With SCC-DFTB (tight binding), we obtain for the (0001) surface of 4H hexagonal Ag (film 7.3 angstroms in thickness) a density of states within about 0.2 eV of the Fermi level of 0.369 states/eV per atom.

Calculations on a sheet of PdTaNbSe6 (space group Cm) (2 layers) with rVV10 yield a density of states within about 0.2 eV of the Fermi level of 0.159 states/eV per atom.

Calculations on the (100) surface of Rh2Co4Ni (space group Imm2) (film 5.2 angstroms in thickness) with DFT-PBE yield a density of states within about 0.2 eV of the Fermi level of 1.288 states/eV per atom, a spin polarisation near the Fermi level of -54.43 % and a largest spin moment on one atom of 1.976 μB.

With DFT-r2SCAN, we obtain for the (100) surface of NiAl5 (space group C2/m) (film 20.0 angstroms in thickness) a density of states within about 0.2 eV of the Fermi level of 0.378 states/eV per atom.

Calculations on L12 Fe3Ni (space group Pm-3m) with vdW-DF yield a density of states within about 0.2 eV of the Fermi level of 1.346 states/eV per atom, a mean Fermi velocity of 2.555 10⁵ m/s, a spin polarisation near the Fermi level of -1.24 % and a largest spin moment on one atom of 2.108 μB.

With DFT-PBEsol, we obtain for the (001) surface of MnSe (space group Fm-3m) (film 13.1 angstroms in thickness) (remark: not the ground state) a density of states within about 0.2 eV of the Fermi level of 0.628 states/eV per atom, a spin polarisation near the Fermi level of -16.47 % and a largest spin moment on one atom of 3.979 μB.

Calculations on the (10-10) surface of Y2In (space group P63/mmc) (13.8 Å film) with DFT-PBE yield a density of states within about 0.2 eV of the Fermi level of 1.002 states/eV per atom.

Calculations on the (001) surface of B27-TiB (film 9.1 angstroms in thickness) with DFT-r2SCAN yield a density of states within about 0.2 eV of the Fermi level of 0.619 states/eV per atom.

With DFT-PBEsol, we obtain for TaNbC2 (space group P-6m2) a density of states within about 0.2 eV of the Fermi level of 0.441 states/eV per atom and a mean Fermi velocity of 6.032 10⁵ m/s.

With DFT-r2SCAN, we obtain for the (001) surface of Au (space group Fm-3m) (6.2 Å film) a density of states within about 0.2 eV of the Fermi level of 0.353 states/eV per atom.

With DFT-PBEsol, we obtain for the (001) surface of Ti2NbCN2 (space group Immm) (film 9.1 angstroms in thickness) a density of states within about 0.2 eV of the Fermi level of 0.470 states/eV per atom.

Calculations on the (11-20) surface of ZrMoN2 (space group P-6m2) (film 3.7 angstroms in thickness) with revPBE yield a density of states within about 0.2 eV of the Fermi level of 0.658 states/eV per atom.

With DFT-PBEsol, we obtain for the (10-10) surface of 1T-LiTiS2 (space group P-3m1) (11.7 Å film) a density of states within about 0.2 eV of the Fermi level of 0.366 states/eV per atom.

Calculations on TaSi2 (space group I4/mmm) with DFT-r2SCAN yield a density of states within about 0.2 eV of the Fermi level of 0.265 states/eV per atom.

Calculations on the (110) surface of BaCa (space group Pm-3m) (film 9.8 angstroms in thickness) with DFT-PBEsol yield a density of states within about 0.2 eV of the Fermi level of 1.664 states/eV per atom.

Calculations on the (001) surface of W3Ge2Si4 (space group C2/m) (13.7 Å film) with DFT-r2SCAN yield a density of states within about 0.2 eV of the Fermi level of 0.466 states/eV per atom.

Calculations on TaNbAsP (space group Imm2) with DFT-r2SCAN yield a density of states within about 0.2 eV of the Fermi level of 0.158 states/eV per atom.

With r2SCAN+rVV10, we obtain for the (0001) surface of Nb3Te4 (space group P6_3/m) (film 7.2 angstroms in thickness) a density of states within about 0.2 eV of the Fermi level of 0.533 states/eV per atom.

With DFT-PBE, we obtain for a film with its surfaces parallel to the (001) planes of NaHg (thickness of about 8 Å, with substitution of the outermost Hg by Pb) a density of states within about 0.2 eV of the Fermi level of 0.393 states/eV per atom.

Calculations on the (11-20) surface of AlB2-type CrB2 (film 5.9 angstroms in thickness) with DFT-r2SCAN yield a density of states within about 0.2 eV of the Fermi level of 0.287 states/eV per atom, a spin polarisation near the Fermi level of -27.65 % and a largest spin moment on one atom of 0.973 μB.

Calculations on the (11-20) surface of TiCu (space group P-6m2) (film 7.9 angstroms in thickness) with DFT (LDA) yield a density of states within about 0.2 eV of the Fermi level of 1.171 states/eV per atom.

With r2SCAN+rVV10, we obtain for a free-standing 2D crystal of Ti2CTe2 (space group I4/mmm) (1L) a density of states within about 0.2 eV of the Fermi level of 0.725 states/eV per atom.

With DFT-PBEsol, we obtain for the (100) surface of RuB2-type OsB2 (film 7.2 angstroms in thickness) a density of states within about 0.2 eV of the Fermi level of 0.316 states/eV per atom.

Calculations on the (001) surface of NbIrSi (space group Pnma) (film 7.3 angstroms in thickness) with DFT-PBEsol yield a density of states within about 0.2 eV of the Fermi level of 0.753 states/eV per atom.